First-principles data

* MnTiVO4 (space group Cm), -0.8% isotropic strain within the (010) plane: GGA-PBEsol (remark: doubtful: the average over energy may be far from the value at the Fermi level itself, and can even change the other way) N(E) within ~0.2 eV of EF 0.404 states/eV per atom
* ordered Hf0.5Ti0.5MoSi2 (space group Pmm2), 4.5 GPa: GGA-PBEsol N(E) within ~0.2 eV of EF 0.418 states/eV per atom
* LuAgSi (space group P-62m): DFT-LDA N(E) within ~0.2 eV of EF 0.154 states/eV per atom
* ordered Mg0.4Cd0.6Se0.2Te0.8 (space group I4mm): r2SCAN meta-GGA N(E) within ~0.2 eV of EF 0.234 states/eV per atom
* Ca5Mg (space group C2/m): BEEF-vdW N(E) within ~0.2 eV of EF 1.146 states/eV per atom
* InAs (space group P6_3/mmc): r2SCAN meta-GGA N(E) within ~0.2 eV of EF 0.355 states/eV per atom, ⟨vF⟩ 7.056 10⁵ m/s
* La4Au3Li (space group Pmm2): DFT-LDA N(E) within ~0.2 eV of EF 0.984 states/eV per atom
* ordered Mg0.25Cd0.75S0.75Se0.25 (space group Pmmm), biaxially strained by +1.5% in the (100) plane, cell otherwise fixed: BEEF-vdW N(E) within ~0.2 eV of EF 0.064 states/eV per atom, energy difference ΔE with respect to the unstrained lattice 3.773 meV atom⁻¹, mean in-plane normal stress in the tension-positive convention 2.153 GPa
* TeO2Br2 (space group P4/mmm): GGA-PBEsol N(E) within ~0.2 eV of EF 0.678 states/eV per atom
* V3Cr3Ge2 (space group Pmm2): SOGGA N(E) within ~0.2 eV of EF 0.481 states/eV per atom
* AlCoSe3 (space group Cmc2_1), lattice fixed to that of FeCoSe3: GGA-PBEsol N(E) within ~0.2 eV of EF 0.353 states/eV per atom
* VRh8 (space group I4/mmm): DFT-LDA N(E) within ~0.2 eV of EF 1.113 states/eV per atom